Crystal; Symmetry; Case; Method; Result
LaCuO₃; No. 40; -; GW (G₀W₀@r2SCAN); theoretical bandgap 2.18 eV
Ba₈In₃; No. 2; -; r²SCAN; "TC 78 K; mean-field transition temperature TMF 89 K; Curie–Weiss θ 88 K"
Ti₄CrMn₅; No. 123; -; r²SCAN; "TC 1480 K; mean-field transition temperature TMF 2390 K; Curie–Weiss θ -1800 K; magnon bandwidth W 710 meV; spin-wave stiffness 2210 meV Å²; exchange stiffness constant 27 pJ/m"
Sc4InSiN2; P-6m2; -; r²SCAN; luminous transmittance T_lum for a 10 nm thin film 32 %
Co₃Cr₃Te₂O₁₆; No. 8; -; r2SCAN+U; average electron effective mass 4.10 m_0
RbHgSnTe₃; No. 63; -; r2SCAN+rVV10; "Hg quadrupolar coupling constant CQ (absolute value) 116 MHz; highest Hg NQR frequency 62.1 MHz"
t-lanthanum niobate; -; Nb_La; r2SCAN with HSE06 band edges; "zero-phonon transition energy for hole capture by the q = +1 defect 3.25 eV; structural relaxation energy after a defect of charge +1 captures a hole 0.80 eV; mean phonon energy ħω for hole capture at q = +1 65 meV; Huang–Rhys factor S (lower bound, hole capture, q = +1) 12.4; classical barrier for nonradiative hole capture in charge state +1 1.87 eV; free-to-bound emission peak (radiative hole capture, initial q = +1) 2.45 eV"
PoO2; Fm-3m; Nb on Po's site, in the growth that favours it most; r2SCAN with HSE06 band edges; "formation energy in the +1 charge state with the Fermi level at the valence band maximum -1.90 eV; formation energy in the 0 charge state with the Fermi level at the valence band maximum 0.68 eV"
Co₆Ni₅Ir; No. 65; -; r²SCAN; "EFG Vzz (Ir) -1.93 ×10²¹ V/m²; electric field gradient asymmetry η at the iridium nucleus 0.00; Ir quadrupolar coupling constant CQ (absolute value) 38.1 MHz; highest Ir NQR frequency 19.0 MHz"
Ca₅Rh₂Au; No. 140; -; r²SCAN; "EFG Vzz (Au) 3.42 ×10²¹ V/m²; electric field gradient asymmetry η at the gold nucleus 0.00; Au quadrupolar coupling constant CQ (absolute value) 45.2 MHz; highest Au NQR frequency 22.6 MHz"
Rb3Na2ScF9; P-3m1; -; HSE; size of the largest magnetic moment inside any fluorine atomic sphere 0.34 μB
FeCoNiPt; No. 47; -; r²SCAN; electric field gradient asymmetry η at the iron nucleus 0.33